monoclinic Cd2Sn2AsSb3 [C2, #5] (+3% uniaxial strain along [100]) was studied in GAM (remark: without LO-TO splitting), where its ω_max(Γ) equals 171 cm^-1.
Within r2SCAN+SOC, tetragonal Mg2LaCu2 [I4/mmm, #139] is found to have an average DOS within approximately ±0.2 eV of the Fermi level of 0.633 states/eV per atom.